At the DFT-r2SCAN level, La4Ag2GaAl (R-3m, No. 166) shows an ε2^inter(0.5 eV) of 39, an ε2^inter(0.75 eV) of 65, an ε2^inter(1 eV) of 39, an ε2^inter(1.25 eV) of 27, an ε2^inter(1.5 eV) of 25 and an ε2^inter(2 eV) of 19.
According to r²SCAN+rVV10, MnFeTe4 (C2/m) has a 5p orbital population per Te atom (occupied states) of 4.4 and a Te 5p-band center vs. EF (occupied states) of -3.10 eV.
At the DFT-r2SCAN level, Ca6MgGa2 (Immm, No. 71) shows a NN Ga–Ga separation of 2.66 Å, a NN Ca–Ga separation of 3.04 Å, a NN Mg–Ga separation of 3.04 Å and a NN Ca–Mg separation of 3.49 Å.
According to DFT-r2SCAN, Ca5Pd6Ge6 (Im-3m, No. 229) has a 11 component of the elastic stiffness tensor in Voigt notation of 148 GPa, a 12 component of the elastic stiffness tensor in Voigt notation of 45.6 GPa and a 44 component of the elastic stiffness tensor in Voigt notation of 41.3 GPa.
According to r²SCAN shifted to the HSE06 gap, Sm3AgSiS7 (P6_3, No. 173) (remark: 4f levels left out) has a threshold energy for direct absorption of 1 per micrometer of 3.14 eV, a calculated onset–gap separation (E_onset − E_gap) of 0.51 eV, a threshold energy for direct absorption of 10 per micrometer of 3.75 eV, an optical absorption coefficient for vertical transitions at a wavelength of 589 nm of 0.00 per μm and a maximum theoretical PV efficiency for a 0.5-micrometer-thick absorber (direct absorption only) of 3.5 %.
At the r²SCAN+U shifted to the HSE06 gap level, CoTiTeO6 (P-31c, No. 163) shows a long-wavelength limit of the optical refractive index n∞ of 2.14, a high-frequency dielectric constant ε∞ of 4.57, a n at 589 nm of 2.21, a long-wavelength Δn of 0.161, an optical anisotropy Δn (589 nm) of 0.180 and a constringence of 19.
According to DFT-HSE06, BaSrCrAmO6 (C2/c, No. 15) has a size of the largest magnetic moment inside any americium atomic sphere of 4.03 μB and a size of the largest magnetic moment inside any chromium atomic sphere of 2.42 μB.
According to DFT-r2SCAN, Nb10Ge6N (P-31m, No. 162) has a volume-specific absorption cross-section σ_abs/V of a small sphere in H₂O (400–700 nm) of 14 μm²/μm³ and a volume-specific absorption cross-section σ_abs/V of a small sphere in H₂O (700–1350 nm) of 4.5 μm²/μm³.
At the DFT-r2SCAN level, SrMgRhCu (R3m) shows a 4d orbital population per Rh atom (occupied states) of 9.0, a Rh 4d-band center vs. EF (occupied states) of -1.84 eV, a 3d orbital population per Cu atom (occupied states) of 9.8 and a Cu 3d-band center vs. EF (occupied states) of -2.86 eV.
According to DFT-r2SCAN, Mg2NiIr3Sn4 (P-4m2, No. 115) has a R(450 nm) of 48 %, a R(550 nm) of 58 %, a R(633 nm) of 60 % and a R(650 nm) of 60 %.
According to r²SCAN+SOC, C24H22I6S6 (P-1, No. 2) has a spin-splitting energy ΔE (VB) of 0.00 meV, a linear spin-splitting coefficient for holes of 0.00 eV Å, a conduction-band spin splitting of 0.00 meV and a spin-splitting strength α in the conduction band of 0.00 eV Å.
At the DFT-r2SCAN level, La2RhGe3 (P6/mmm) shows an ε′(633 nm) of 4.7 and an imaginary part of the dielectric function at 633 nm of 19.
According to DFT-r2SCAN, BaSrCu4 (Immm, No. 71) has an ε2^inter(3 eV) of 8.2 and an ε2^inter(5 eV) of 3.1.
According to r²SCAN shifted to the HSE06 gap, Ca2B5O9Br (Pnn2, No. 34) has a long-wavelength limit of the optical refractive index n∞ of 1.65, a high-frequency dielectric constant ε∞ of 2.71, a n at 589 nm of 1.66, a long-wavelength Δn of 0.009, an optical anisotropy Δn (589 nm) of 0.009 and a constringence of 66.
At the DFT-r2SCAN level, Li3Au3In2 (R3m, No. 160) shows a width of the photon-energy range with hyperbolic dispersion of 0.00 eV and a mean imaginary dielectric constant ε₂ due to interband transitions at wavelengths of 800 to 2500 nm of 44.
According to r²SCAN+U, YUF6 (Fm-3m, No. 225) has a formation energy relative to the convex hull of 154 meV per atom and a volumetric mass density of 3.99 g/cm3.
At the r²SCAN+U+rVV10 level, Tl3CoCl6 (Cmc2_1, No. 36) shows a magnetization M of 0.40 μ_B/atom.
At the DFT-r2SCAN level, V2IrC (P63/mmc) shows a heat of formation of -0.62 eV per atom.
According to DFT-r2SCAN, Sc4InAlN2 (P-6m2, No. 187) has a mean atomic volume of 16.6 Å3/atom.
According to DFT-r2SCAN, Ni3GaB (P63/mmc) has a L* (CIELAB colour) of 72, a CIELAB red-green coordinate a* of 1, a yellowness (b*) of 6 and a C*ab of 6.
According to DFT-HSE06, PrMn2O5 (Pbam) (remark: 4f levels left out) has a calculated smallest direct gap of 3.15 eV.
According to r²SCAN+rVV10 shifted to the HSE06 gap, Tl2AgScCl6 (R-3, No. 148) has an index of refraction at 589 nm for light polarized perpendicular to the c-axis of 2.02 and an index of refraction along c at a wavelength of 589 nm of 1.99.
According to DFT-r2SCAN, Ag5TeO4 (C2/m) has an ε′(633 nm) of 1.8 and an imaginary part of the dielectric function at 633 nm of 3.5.
At the r²SCAN+rVV10 level, Hg4Te3S (P-4m2, No. 115) shows an ε2^inter(3 eV) of 8.1 and an ε2^inter(5 eV) of 8.1.